Calculated properties

* orthorhombic Pd5Au2Ag (Pbam), V_Au[0] center, cell size N_atoms = 32: HSE06 N(E) within ~0.4 eV of E_F 0.596 states/eV per atom
* orthorhombic TiTaCo2Al4 (Pmm2), Co_Ta[0] center, cell size N_atoms = 32: r2SCAN N(E) within ~0.4 eV of E_F 0.515 states/eV per atom
* cubic K3ReH6 (Fm-3m), (1 1 0) slab, 9.0 Å thick film: TASK magnetic moment 0.1 μB/atom
* 211 MAX phase Nb2AlC, Ca_Nb center, 1/16 substitution: r²SCAN+SOC substitutional energy 2.2 eV
* monoclinic HfZrTiS3Se3 (Cm): BEEF-vdW mixing energy relative to HfZr2S3Se3 and HfTi2S3Se3 in the Cm structure 6.926 meV/atom
* trigonal Zn8S5SeTe2 (P3m1), V_Zn[0] center (site 3 of 8), cell size N_atoms = 48: r2SCAN (remark: doubtful) net magnetic moment of the simulation cell (spin only) 0.497 Bohr magnetons, max. atomic spin moment m_s 0.043 Bohr magnetons
* Ni2CoIn2 (P-3m1): r2SCAN unit-cell edge length a 4.125 Å, unit-cell parameter c 5.380 Å, mass density 8.502 g/cm^3, average nearest-neighbor distance ⟨d_NN⟩ 2.519 Å, average distance between Co and its 6 nearest neighbours 2.489 Å
* monoclinic Ti2Nb2C3 (C2/m): PET-OMat-S (machine-learned potential) shear modulus (VRH average) 126.2 GPa, Hill Young's modulus E_H 315.9 GPa, ν (Hill average) 0.252, polycrystalline longitudinal elastic wave velocity v_l 7.833 km s⁻¹, aggregate shear-wave velocity V_S 4.510 km s⁻¹, Debye temperature from elastic constants 648.7 K
* TiMnRhGe, (110)-oriented film, thickness of about 13 Å, with substitution of the outermost Ge by Pb: HSE06 (remark: doubtful: this k-mesh is coarse for a metal) electron work function 4.3 eV
* PtBiS (P213), (001) surface, 9.4 Å film: PBEsol theoretical band-gap energy 0.0 eV
* monoclinic Na2AlScSe4 (P2/m): HSE06 electron effective mass m* 0.39 m_0
* CaMnCl6 (C2): r2SCAN max. atomic spin moment m_s 2.994 Bohr magnetons
* YInSe2 (R3m), (11-20) surface, 8.1 Å film: PBEsol CBM depth below vacuum 3.2 eV
* orthorhombic In4NAs3 (Amm2), P_As center (site 1 of 2), 1/12 substitution: HSE06 N(E) within ~0.4 eV of E_F 0.104 states/eV per atom
* U2CrN3 (Immm): HSE06 (remark: doubtful) max. atomic spin moment m_s 2.477 Bohr magnetons
* Co2HfSi2 (I4/mmm), Bi substituting for Hf, 1 in 5: LDA (remark: doubtful: it includes the strain energy of another functional's geometry) substitutional energy 4.4 eV